Calculated properties

## Mg2SnGeO6 in R3
GGA-PBE results
electron effective mass: 0.32 electron masses

## alpha-HGaO2 in Pnma
GGA-PBE results
electron effective mass: 0.30 electron masses

## monoclinic Zn2As2O7 in C2/m, ε_biax = -1% in the (010) plane
GGA-PBEsol results
electron effective mass: 0.28 electron masses

## cubic K3MoF6 in Fm-3m
LAK results
electron effective mass: 0.56 electron masses

## triclinic CdSnSiGeO7 in P1, +2.4% [010] uniaxial strain, lateral dimensions fixed
mBJ results
electron effective mass: 0.40 electron masses

## MgGeO2 in C2/m, at 10 GPa
rev-vdW-DF2 results
remark: doubtful: the k-points may have missed a band edge, or a crossing of bands
electron effective mass: 0.53 electron masses

## orthorhombic Sn2GeSiO8 in Cmm2
PBE+D3(BJ) results
electron effective mass: 0.20 electron masses

## monoclinic SiGe in Cm
GGA-PBE results
electron effective mass: 0.28 electron masses

## ZnHgSSe in P3m1, at 0.5 GPa
r2SCAN meta-GGA results
electron effective mass: 0.08 electron masses

## Ga5AlN6 in Cm, +1.6% biaxial strain in the (010) plane
GGA-PBEsol results
electron effective mass: 0.17 electron masses

## orthorhombic GeSi2O6 in C222, +1% [001] uniaxial strain, lateral dimensions fixed
GGA-PBE results
electron effective mass: 0.54 electron masses

## rhombohedral Sn4S7Se in R3m, uniaxially strained by -0.75% along [1-100]
GGA-PBE results
electron effective mass: 0.42 electron masses

## monoclinic NbS2Cl2 in C2/m, uniaxially strained by -1.2% along [001]
PBE+D3(BJ) results
remark: doubtful
electron effective mass: 2.29 electron masses

## cubic PbTiO3
SCAN results
remark: doubtful
electron effective mass: 0.73 electron masses

## tetragonal Pb2HfTiO6 in P4mm
GGA-PBE results
remark: doubtful
electron effective mass: 1.01 electron masses

## monoclinic Ge3Si3N8 in C2, ε_biax = -1.2% in the (010) plane
GGA-PBE results
electron effective mass: 0.36 electron masses